PET-MAD-S 1.6+D3(BJ) (machine-learned potential) run on As4SSe3I4 (space group Pm) finished: lowest optical phonon at the zone centre (negative if imaginary) = -59.95 cm⁻¹
PET-OMat-S (machine-learned potential) run on SnWO5 (space group #6) finished: lowest optical phonon at the zone centre (negative if imaginary) = 52.28 cm⁻¹
MACE-MPA-0 (machine-learned potential) run on LaBiAl2O6 (space group #44) finished: lowest optical phonon at the zone centre (negative if imaginary) = -55.07 cm⁻¹
MACE-MPA-0 (machine-learned potential) run on GeSi3 (space group #160) finished: lowest optical phonon at the zone centre (negative if imaginary) = 104.2 cm⁻¹
DFT-PBEsol run on WC-type tantalum(IV) carbide finished: lowest optical phonon at the zone centre (negative if imaginary) = 503.1 cm⁻¹
PET-OMAD-S (machine-learned potential) run on MgZnSn2O6 (space group #146) finished: lowest optical phonon at the zone centre (negative if imaginary) = 123.4 cm⁻¹
PET-OMat-S (machine-learned potential) run on CoPd3AgCd3 (space group #99) finished: lowest optical phonon at the zone centre (negative if imaginary) = 70.94 cm⁻¹
r²SCAN+rVV10 run on Cu2InGaO4 (space group #164), +2.4% (10-10) biaxial strain finished: lowest optical phonon at the zone centre (negative if imaginary) = 50.33 cm⁻¹
PET-OMat-S (machine-learned potential) run on WTiO4 (space group Cmmm) (remark: doubtful: it relaxed to a cell whose proportions differ from the given one's by over 8%) finished: lowest optical phonon at the zone centre (negative if imaginary) = -255.1 cm⁻¹
optB88-vdW run on AsPS3 (space group #12) finished: lowest optical phonon at the zone centre (negative if imaginary) = -92.65 cm⁻¹
DFT (r2SCAN) run on YAl2N3 (space group #71), in the unit cell of YSc2N3 finished: lowest optical phonon at the zone centre (negative if imaginary) = -335.7 cm⁻¹
DFT-PBEsol run on MgCdZn2O4 (space group #156) finished: lowest optical phonon at the zone centre (negative if imaginary) = 45.46 cm⁻¹